With r2SCAN, we obtain for PNbO$_{4}$ (space group No. 15) (remark: doubtful) a direction-averaged hole mass m$_{h}$ (harmonic mean) of 2.512 m_0. With PBEsol, we obtain for NbSb (space group No. 198) a calculated density of 9.099 g/cc, a mean nearest-neighbor separation of 2.755 Å, a cell parameter a of 5.391 Å and a mean distance d$_{avg}$ of the 13 nearest atoms from the Nb site of 3.084 Å.